Hf1 S1 Se5 Zr2 (Cm)
functional: HSE06+D3
highest zone-center phonon frequency of the computed cell: 301.6 cm⁻¹
mixing energy relative to Zr<sub>3</sub>SSe<sub>5</sub> and Hf<sub>3</sub>SSe<sub>5</sub> in the P31m structure: 0.722 meV/atom